Pt<sub>2</sub>Mg<sub>2</sub>Ca (I4/mmm) | r2SCAN | formation energy per atom -0.84 eV per atom
Rh<sub>2</sub>NbMg (P4/mmm) | PET-OMat-S (machine-learned potential) | formation energy per atom -0.49 eV per atom
Ni<sub>2</sub>LuYSb<sub>2</sub> (P-4m2), 1 + 1 superlattice | PBEsol | formation energy per atom -0.92 eV per atom
AlPt<sub>2</sub>Sc<sub>3</sub> (Immm) | MACE-MPA-0 (machine-learned potential) | formation energy per atom -1.03 eV per atom
TiAs2O6ClF (P3) | LDA (remark: doubtful: it relaxed to a cell whose proportions differ from the given one's by over 8%) | formation energy per atom -1.92 eV per atom
CsSrInI6 (P312) | optB88-vdW (remark: doubtful: it relaxed to a cell whose proportions differ from the given one's by over 8%) | formation energy per atom -1.47 eV per atom
Au3Si (Pmmm) | MACE-MPA-0 (machine-learned potential) | formation energy per atom 0.13 eV per atom
Zn<sub>6</sub>Au<sub>3</sub>CdRh<sub>2</sub> (I4mm) | HSE06 | formation energy per atom -0.34 eV per atom
LiAg2SbS4 (I-4) | optB86b-vdW | formation energy per atom -0.43 eV per atom
K<sub>3</sub>CsSe<sub>2</sub> (P-4m2) | r2SCAN | formation energy per atom -1.27 eV per atom
Au<sub>2</sub>Mo<sub>3</sub>Ta (Amm2) | MS-PBEl | formation energy per atom 0.03 eV per atom
Ga<sub>2</sub>CdGeO<sub>6</sub> (P-3m1) | LDA (remark: doubtful: it includes the strain energy of another functional's geometry) | formation energy per atom -1.71 eV per atom
CaNiPt2Al2 (Cmmm) | PBEsol | formation energy per atom -0.88 eV per atom
Ga<sub>3</sub>InAs<sub>2</sub>P<sub>2</sub> (Amm2) | PET-MAD-S 1.6 (machine-learned potential) | formation energy per atom -0.42 eV per atom
Cd<sub>2</sub>Zn<sub>2</sub>SSe<sub>2</sub>Te (Amm2) | TM (remark: doubtful: it includes the strain energy of another functional's geometry) | formation energy per atom -0.49 eV per atom
Cu<sub>2</sub>TiY (P4/mmm) | PET-OMat-S (machine-learned potential) | formation energy per atom -0.10 eV per atom